PBEsol predicts that tellurium-site antimony in Hg2SeTe (space group I-42d) (1 in 8) has a substitutional energy of 0.86 eV.

LDA predicts that Pt3W (space group P6_3/mmc) (remark: doubtful: it includes the strain energy of another functional's geometry) has a formation energy per atom of -0.24 eV atom⁻¹.

LDA predicts that selenium-site arsenic (next to 1 Mo and 2 Ti) in a sheet of MoTiSe4 (12.5% As) (remark: doubtful) has a work function Φ of 5.67 eV.

PBE0-1/3 gives chlorine-site iodine (site 1 of 3) in MnCaCsCl6 (space group C2) (1 in 18) a calculated HOMO-LUMO gap of 3.062 eV, a total magnetization of the cell of 12 Bohr magnetons and a largest atomic spin magnetic moment of 4.061 Bohr magnetons.

BEEF-vdW predicts that the (100) AlScGe surface (space group P4/nmm) (11.6 Å film) (remark: doubtful: it includes the strain energy of another functional's geometry) has a surface energy per unit area of 1.17 J/m2.

HSE06 gives Al4Ni3Rh (space group P4/mmm) a density of states N(E) averaged over approximately E_F ± 0.2 eV of 0.232 states/eV per atom.

HISS+SOC gives the (100) Zn5SSe2Te2 surface (space group I-4m2) (4.1 Å film) an IP of 5.91 eV.

HISS predicts that the (100) surface plane of tantalum diboride (TaB2) (space group I4_1/amd) (6.4 Å film) has a calculated band gap of 0.00 eV. When bulk TaB2 (P6/mmm) is measured, the band gap is 0 eV (metallic, no gap).

PET-OMat-S (machine-learned potential) gives Ag5Al4 (space group I4/mmm) an elastic stiffness coefficient c44 of 28.00 GPa, a highest phonon frequency at q = 0 for the cell used in the calculation of 287.4 cm^-1, a Poisson's ratio (Hill) of 0.377, an aggregate compressional wave velocity V_P of 4.131 km s⁻¹, a speed of sound (shear waves, polycrystal) of 1.837 km s⁻¹ and a Debye temperature from elastic constants of 240.7 K.

r2SCAN+D3(BJ) predicts that sulfur-site arsenic (site 3 of 4) in WNbS2Se2 (space group Cm) (1 in 8) has an a of 25.92 Å, a b of 3.328 Å, a cell parameter along the c axis of 5.761 Å, an average distance from the dopant site to its 3 nearest neighbors of 2.542 Å and a ΔV/V (per-atom volumes) of 0.620 %.

HSE06 gives the (110) Ni7Pt3 surface (space group Pmm2) (6.3 Å film) a calculated band gap of 0.00 eV.

r2SCAN gives yttrium-site strontium (18-fold site) in Cu5Pd5Y2 (space group Pmmm) (1 in 4) an a of 4.305 Å, a b of 5.050 Å, a cell parameter along the c axis of 8.983 Å, an average distance from the dopant site to its 18 nearest neighbors of 3.275 Å and a ΔV/V (per-atom volumes) of 1.444 %.

r2SCAN+D3(BJ)-ATM gives the (001) surface of CdHfF6 (space group Fm-3m) (4.2 Å film) an IP of 9.50 eV.

MACE-MPA-0 (machine-learned potential) predicts that BiSeCl (space group Pnma) has a formation energy per atom of -0.74 eV atom⁻¹.

PBEsol gives NiCo7Ti (space group Imm2) a formation energy per atom of -0.10 eV atom⁻¹.

MS2 gives YKTe4 (space group P4/nbm) (remark: doubtful: it includes the strain energy of another functional's geometry) a formation energy per atom of -1.05 eV atom⁻¹.

OFR2 gives Ga5PdPtCa (space group Imm2) a density of states N(E) averaged over approximately E_F ± 0.2 eV of 0.286 states/eV per atom.

LDA gives Ru2Os3CrV6 (space group Immm) (remark: doubtful: it includes the strain energy of another functional's geometry) a formation energy per atom of -0.25 eV atom⁻¹.

HSE03 predicts that the (110) NiCoSi surface (space group Pnma) (7.3 Å film) has a density of states N(E) averaged over approximately E_F ± 0.2 eV of 0.223 states/eV per atom, a degree of spin polarisation around E_F of 35.68 % and a largest atomic spin magnetic moment of 1.778 Bohr magnetons.

PBEsol predicts that Cu4MnZr (space group F-43m) has a Hill shear modulus of 63.05 GPa, an E_VRH of 165.4 GPa, an elastic stiffness coefficient c11 of 221.6 GPa, an elastic stiffness coefficient c12 of 108.5 GPa, an elastic stiffness coefficient c44 of 67.79 GPa and a highest phonon frequency at q = 0 for the cell used in the calculation of 345.1 cm^-1.

TASK predicts that TiHfFeLiO6 (space group R3) (remark: doubtful) has a directionally averaged hole effective mass (harmonic mean) of 2.897 m₀.

r2SCAN predicts that InIr2W (space group P4/mmm) has a density of states N(E) averaged over approximately E_F ± 0.4 eV of 0.451 states/eV per atom.

HSE06 predicts that Rh substituting for Ta in double perovskite Sr2AlTaO6 (space group Fm-3m) (1 in 4) (remark: doubtful: it includes the strain energy of another functional's geometry) has a substitutional energy of 9.81 eV.

PBEsol gives the (100) HgSn2S3 surface (space group I4/mmm) (7.9 Å film) a surface energy per unit area of 0.22 J/m2.

PBEsol gives the (100) surface of TiPt7 (space group I4/mmm) (5.8 Å film) a density of states N(E) averaged over approximately E_F ± 0.2 eV of 1.055 states/eV per atom.

PET-OMAD-S+D3(BJ) (machine-learned potential) predicts that Pd4Ba8Te3S (space group C2/m) has a speed of sound (shear waves, polycrystal) of 1.707 km s⁻¹ and a Debye temperature from elastic constants of 173.6 K.

HSE06 gives Cu5Ni5Sc2 (space group Pmmm) a density of states N(E) averaged over approximately E_F ± 0.4 eV of 0.416 states/eV per atom.

LDA gives the (010) surface of Ca3Rh (space group Pnma) (9.3 Å film) a work function Φ of 1.66 eV.

HSE06 predicts that a neutral La vacancy (next to 1 Ag and 1 O) in La4Ag2O (space group I4/mmm) (35-atom cell, from the pure elements) (remark: doubtful: it includes the strain energy of another functional's geometry) has a defect formation energy of 1.89 eV.

HLE16 predicts that the (100) Pb2CsCl5 surface (space group Immm) (6.5 Å film) has an E_vac − E_CBM of 3.60 eV.

HSE06+D3(BJ) gives neutral antisite sulfur on the platinum sublattice in PtZrSSe3 (space group Pm) (24-atom cell, from the pure elements) (remark: doubtful: it includes the strain energy of another functional's geometry) a defect formation energy of 2.58 eV.

r2SCAN+D3(BJ) gives a sheet of ReMo2WSe8 (space group Pm) (1 layer) a mean nearest-neighbour distance of 2.514 Å, a vertical height h between the lowest and highest atoms of 3.304 Å, an a of 3.363 Å and a b of 11.46 Å.